Within r2SCAN+rVV10, BeInPO4 in Pna21 is found to have a piezoelectric d coefficient for hydrostatic loading of 5.7 pC/N, a largest shear component of the piezoelectric tensor dij of 8.6 pC/N and a maximum thickness-shear electromechanical coupling coefficient k² of 1.9 %.

Within r2SCAN meta-GGA, YBiNb2O8 in C2, #5 is found to have a piezoelectric d coefficient for hydrostatic loading of 3.3 pC/N, a minimum principal piezoelectric strain coefficient for a field along the polar axis of -7.4 pC/N, a largest shear component of the piezoelectric tensor dij of 16.3 pC/N and a maximum thickness-shear electromechanical coupling coefficient k² of 1.9 %.

hexagonal potassium hexafluorogermanate in P6_3mc, #186 was studied in r2SCAN meta-GGA, where its piezoelectric d coefficient for hydrostatic loading equals 4.1 pC/N, its minimum principal piezoelectric strain coefficient for a field along the polar axis equals 1.2 pC/N, its largest shear component of the piezoelectric tensor dij equals 2.4 pC/N and its maximum thickness-shear electromechanical coupling coefficient k² equals 0.2 %.

Na2GeBr4 in Fmm2, #42 was studied in r2SCAN+rVV10, where its piezoelectric d coefficient for hydrostatic loading equals 10.0 pC/N, its minimum principal piezoelectric strain coefficient for a field along the polar axis equals 0.2 pC/N, its largest shear component of the piezoelectric tensor dij equals 15.9 pC/N and its maximum thickness-shear electromechanical coupling coefficient k² equals 5.6 %.

Within r2SCAN meta-GGA, NaAlGeO4 in I-4, #82 is found to have a piezoelectric d coefficient for hydrostatic loading of 0.0 pC/N, a largest shear component of the piezoelectric tensor dij of 28.4 pC/N and a maximum thickness-shear electromechanical coupling coefficient k² of 15.5 %.

Within r2SCAN+rVV10, NaLi4I5 in Cmc21 is found to have a piezoelectric d coefficient for hydrostatic loading of 6.4 pC/N, a minimum principal piezoelectric strain coefficient for a field along the polar axis of -17.9 pC/N, a largest shear component of the piezoelectric tensor dij of 48.8 pC/N and a maximum thickness-shear electromechanical coupling coefficient k² of 20.0 %.

Within r2SCAN meta-GGA, matteuccite (NaHSO4·H2O) is found to have a piezoelectric d coefficient for hydrostatic loading of 6.3 pC/N, a largest shear component of the piezoelectric tensor dij of 14.8 pC/N and a maximum thickness-shear electromechanical coupling coefficient k² of 2.3 %.

Within r2SCAN meta-GGA, rhombohedral CsGeCl3 in R3m is found to have a piezoelectric d coefficient for hydrostatic loading of 23.0 pC/N, a minimum principal piezoelectric strain coefficient for a field along the polar axis of 4.2 pC/N, a largest shear component of the piezoelectric tensor dij of 13.6 pC/N and a maximum thickness-shear electromechanical coupling coefficient k² of 2.5 %.

Within r2SCAN meta-GGA, CTGS (CTGS) is found to have a piezoelectric d coefficient for hydrostatic loading of 0.0 pC/N, a largest shear component of the piezoelectric tensor dij of 38.3 pC/N and a maximum thickness-shear electromechanical coupling coefficient k² of 6.0 %.

Within r2SCAN meta-GGA, wurtzite zinc telluride in P6_3mc, #186 is found to have a piezoelectric d coefficient for hydrostatic loading of 0.7 pC/N, a minimum principal piezoelectric strain coefficient for a field along the polar axis of -0.5 pC/N, a largest shear component of the piezoelectric tensor dij of 1.8 pC/N and a maximum thickness-shear electromechanical coupling coefficient k² of 0.1 %.

Within r2SCAN meta-GGA, langasite-type La3Ga5ZrO14 is found to have a piezoelectric d coefficient for hydrostatic loading of 0.0 pC/N, a largest shear component of the piezoelectric tensor dij of 5.2 pC/N and a maximum thickness-shear electromechanical coupling coefficient k² of 0.7 %.

RbCaIrH6 in P6_3mc, #186 was studied in r2SCAN meta-GGA, where its piezoelectric d coefficient for hydrostatic loading equals 23.2 pC/N, its minimum principal piezoelectric strain coefficient for a field along the polar axis equals -2.8 pC/N, its largest shear component of the piezoelectric tensor dij equals 27.8 pC/N and its maximum thickness-shear electromechanical coupling coefficient k² equals 11.2 %.

Hf3GeO8 in I-42m, #121 was studied in r2SCAN meta-GGA, where its piezoelectric d coefficient for hydrostatic loading equals 0.0 pC/N, its largest shear component of the piezoelectric tensor dij equals 165.0 pC/N and its maximum thickness-shear electromechanical coupling coefficient k² equals 66.0 %.

Within r2SCAN+rVV10, RbNa2Nb3O9 in P3c1, #158 is found to have a piezoelectric d coefficient for hydrostatic loading of 17.9 pC/N, a minimum principal piezoelectric strain coefficient for a field along the polar axis of 2.1 pC/N, a largest shear component of the piezoelectric tensor dij of 366.5 pC/N and a maximum thickness-shear electromechanical coupling coefficient k² of 80.4 %.

SrAlSiN3 in Cc was studied in r2SCAN meta-GGA, where its piezoelectric d coefficient for hydrostatic loading equals 1.1 pC/N, its largest shear component of the piezoelectric tensor dij equals 7.4 pC/N and its maximum thickness-shear electromechanical coupling coefficient k² equals 4.1 %.

CaInAlS4 in I-4 was studied in r2SCAN meta-GGA, where its piezoelectric d coefficient for hydrostatic loading equals 0.0 pC/N, its largest shear component of the piezoelectric tensor dij equals 157.0 pC/N and its maximum thickness-shear electromechanical coupling coefficient k² equals 35.0 %.

wurtzite boron nitride was studied in r2SCAN meta-GGA, where its piezoelectric d coefficient for hydrostatic loading equals 0.2 pC/N, its minimum principal piezoelectric strain coefficient for a field along the polar axis equals -0.5 pC/N, its largest shear component of the piezoelectric tensor dij equals 1.5 pC/N and its maximum thickness-shear electromechanical coupling coefficient k² equals 1.5 %.

Within r2SCAN meta-GGA, La3CuGeO7 in P6_3, #173 is found to have a piezoelectric d coefficient for hydrostatic loading of 1.8 pC/N, a minimum principal piezoelectric strain coefficient for a field along the polar axis of -4.8 pC/N, a largest shear component of the piezoelectric tensor dij of 13.1 pC/N and a maximum thickness-shear electromechanical coupling coefficient k² of 2.7 %.

potassium iodate in R3c, #161 was studied in r2SCAN meta-GGA, where its piezoelectric d coefficient for hydrostatic loading equals 47.3 pC/N, its largest shear component of the piezoelectric tensor dij equals 66.1 pC/N and its maximum thickness-shear electromechanical coupling coefficient k² equals 20.2 %.

sodium tantalate in R3c, #161 was studied in r2SCAN meta-GGA, where its piezoelectric d coefficient for hydrostatic loading equals 13.4 pC/N, its minimum principal piezoelectric strain coefficient for a field along the polar axis equals -5.6 pC/N, its largest shear component of the piezoelectric tensor dij equals 46.2 pC/N and its maximum thickness-shear electromechanical coupling coefficient k² equals 15.9 %.

Ba4Ti3GeO12 in R3m, #160 was studied in r2SCAN meta-GGA, where its piezoelectric d coefficient for hydrostatic loading equals 33.7 pC/N, its minimum principal piezoelectric strain coefficient for a field along the polar axis equals 8.1 pC/N, its largest shear component of the piezoelectric tensor dij equals 234.9 pC/N and its maximum thickness-shear electromechanical coupling coefficient k² equals 64.2 %.

BaZnO2 in P3121 was studied in r2SCAN meta-GGA, where its piezoelectric d coefficient for hydrostatic loading equals 0.0 pC/N, its largest shear component of the piezoelectric tensor dij equals 22.9 pC/N and its maximum thickness-shear electromechanical coupling coefficient k² equals 12.6 %.

K2TcH9 in P-62m, #189 was studied in r2SCAN meta-GGA, where its piezoelectric d coefficient for hydrostatic loading equals 0.0 pC/N, its largest shear component of the piezoelectric tensor dij equals 18.2 pC/N and its maximum thickness-shear electromechanical coupling coefficient k² equals 4.2 %.

CsNbB2O6 in Cm, #8 was studied in r2SCAN meta-GGA, where its piezoelectric d coefficient for hydrostatic loading equals 13.7 pC/N, its largest shear component of the piezoelectric tensor dij equals 40.0 pC/N and its maximum thickness-shear electromechanical coupling coefficient k² equals 22.6 %.